Simulation summary

Pb4SSe3 (C2/m), (010) surface, 6.4 Å film
functional: HSE06 hybrid DFT
electron affinity χ: 4.16 eV

Fe6SiGe2 (P-62m)
functional: r2SCAN meta-GGA
DOS near E_F (about ±0.2 eV): 0.349 states/eV per atom
spin polarisation in the vicinity of the Fermi level: -54.14 %
arithmetic mean of the Voigt and Reuss shear moduli: 66.61 GPa
Young's modulus E in the Hill approximation: 177.3 GPa
elastic stiffness coefficient c11: 267.5 GPa
elastic stiffness coefficient c12: 150.2 GPa

AgBC4P2N2 (Cmm2)
functional: TPSS
volume: 23.2 A^3/atom

Ta4TiVO12 (Cm)
functional: MACE-MPA-0 (machine-learned potential)
arithmetic mean of the Voigt and Reuss shear moduli: 69.28 GPa
Young's modulus E in the Hill approximation: 184.8 GPa
largest normal-mode wavenumber at the simulation cell's Brillouin-zone center: 685.6 1/cm
ΔE_mix vs. Cm Ta2TiO6 and Cm Ta2VO6: -4.023 meV atom⁻¹
Hill-averaged Poisson ratio: 0.334
longitudinal acoustic velocity (polycrystalline average): 5.932 km/s

Sc6PtSn2 (P31m)
functional: r2SCAN meta-GGA
cell length a: 7.965 Å
lattice constant c: 3.703 Å

K3Nb2BiO9 (P-3m1), S substituting for O (SO) (next to 2 Nb), site fraction 1/18
functional: r2SCAN meta-GGA
cell length a: 5.801 Å
lattice constant c: 7.114 Å
average of the 2 shortest interatomic distances from the doping site: 2.390 Å
lattice volume change on a per-atom basis: 4.572 %

ZnPb2SnSe2S2 (P2_1/m)
functional: DFT (PBEsol)
orientationally averaged effective hole mass (harmonic average): 0.177 mₑ

BiCoO3 (Pnma), (100) surface, 10.9 Å film
functional: HSE12+SOC
calculated minimum vertical band gap: 2.276 eV

MgPt2Ga (P4/mmm), neutral Pt vacancy (VPt), 32-atom supercell, referenced to the pure elements
functional: PET-OMat-S (machine-learned potential)
E_form: 1.52 eV

Pt3SSe3Te2 (Cm), Br substituting for Te (BrTe) (site 2 of 2), site fraction 1/12
functional: rev-vdW-DF2
DOS near E_F (about ±0.4 eV): 0.310 states/eV per atom

LaC8 (P6/mmm)
functional: MS2
formation energy per atom: -0.07 eV/atom

TlPtAsO6 (P312)
functional: HSE06 hybrid DFT
cell length a: 5.051 Å
lattice constant c: 4.708 Å
density: 9.103 g/cm³
mean NN distance: 1.904 Å
shortest nearest-neighbor distance: 1.841 Å

YPt2Sn, (10-10) slab, thickness ≈ 12 Å, Au substituted for the outermost Pt
functional: optPBE-vdW
DOS near E_F (about ±0.2 eV): 0.492 states/eV per atom

PtPd (P-6m2), neutral Pd vacancy, 36-atom cell, Pt-rich
functional: PET-OMAD-S (machine-learned potential)
E_form: 1.12 eV

RbBeF3 (P2_12_12_1), neutral F vacancy (VF) (site 3 of 3), 40 atoms per supercell
functional: DFT (PBEsol)
total magnetic moment per cell: 1 Bohr magnetons
highest spin magnetic moment among all atomic sites: 0.059 Bohr magnetons

MoTe2 (P6_3mc), isolated sheet, 1 layer thick
functional: HISS
calculated bandgap energy: 1.55 eV
experimental value: MoTe2 (phase not stated): optical gap 1.1 eV (monolayer, A-exciton energy)

La2Ni2Ga (C2/c), (010)-oriented surface, 11.0 Å slab
functional: r2SCAN meta-GGA
work function: 2.96 eV

Bi2SbSe3 (P-3m1), neutral Sb vacancy (VSb), 36-atom supercell, referenced to the pure elements
functional: r2SCAN+D4
E_form: 1.99 eV

Ag3Cu (P4/nmm)
functional: EAM (force field)
softest optical mode frequency at q = 0 (negative if unstable): 46.16 1/cm

HfTiNi2Cu2Ga2 (P-4m2), neutral Hf vacancy, 32-atom cell, from the pure elements
functional: r2SCAN+SOC
remark: doubtful: it includes the strain energy of another functional's geometry
E_form: 0.89 eV

SiSb2Te4 (R-3m)
functional: r2SCAN+rVV10
formation energy per atom: -0.02 eV/atom

Pd3In (Pm-3m), Be substituting for Pd (BePd), site fraction 1/24
functional: DFT (PBEsol)
ΔE_sub: -0.27 eV

Pt5Au4 (I4/mmm), (100)-oriented surface, 8.5 Å slab
functional: MACE-MPA-0 (machine-learned potential)
surface energy γ: 1.50 J/m²

ScPdAuZn (F-43m), (110)-oriented surface, 6.8 Å slab
functional: DFT (PBEsol)
work function: 4.13 eV

VAlO3 (P2_1/m), (100)-oriented surface, 4.9 Å slab
functional: HISS
remark: not the ground state
ionisation energy: 6.95 eV

TiAg2 (P6/mmm), (10-11)-oriented surface, 6.7 Å slab
functional: DFT (PBEsol)
surface energy γ: 1.42 J/m²

Zr3Fe (P4/mmm), Zn substituting for Fe (ZnFe), site fraction 1/8
functional: HSE12
remark: doubtful
total magnetic moment per cell: 4.865 Bohr magnetons

NpO2F2 (R-3m), isolated sheet, 2-layer-thick film
functional: rVV10+SOC
remark: doubtful: the gap is so narrow that the bands may be crossed or inverted
calculated bandgap energy: 0.08 eV

Cd6Se5Te (Pm), As substituting for Se (AsSe) (site 3 of 5), site fraction 1/10
functional: r2SCAN+D4
remark: doubtful: the cells may be in different spin or electronic states, so their differences needn't come from the stated change
calculated maximum bandgap in the neighbourhood of the Fermi energy: 0.392 eV

Ca6NbO8 (I4/mmm), neutral O vacancy (VO) (6-fold site), 30-atom supercell, referenced to the pure elements
functional: r2SCAN meta-GGA
E_form: 7.48 eV

In5GaAlP7 (R3m), neutral P vacancy (VP) (site 7 of 7), 42 atoms per supercell
functional: r2SCAN+D3(BJ)-ATM
remark: doubtful: the moment doesn't fit the electron count, so bands are partly filled on this k-mesh
total magnetic moment per cell: 0.875 Bohr magnetons
highest spin magnetic moment among all atomic sites: 0.096 Bohr magnetons

InAlP2 (Cm), Ge substituting for P (site 1 of 6), 1 in 18
functional: r2SCAN meta-GGA
calculated maximum bandgap in the neighbourhood of the Fermi energy: 1.352 eV
calculated E_LUMO − E_HOMO: 0.000 eV
experimental value: Al0.5In0.5P (alloy, F-43m): smallest direct gap 2.61 eV (film, 6e+17 carriers per cm³, p-type cladding layer in laser structure, photoreflectance)